Compound & Symmetry & Case & Method & Remark & ⁹¹Zr anisotropic hyperfine coupling constant b (A∥ = a + 2b) [MHz] \\
\hline
monoclinic ZrO2 & P21/c & F on O's site next to Y on Zr's site, charge -1, spin 1/2, on the O site with 3 Zr at a mean 2.09 Å, about C1 symmetry, nucleus: Zr with 7 O at 2.06 to 2.25 Å, 3.4 Å from the atom with the most spin & DFT-HSE06 & hardly checked against measurements for such a metal; the orbital term is left out, and may be large; the isotropic part lacks core polarization & 1.19 \\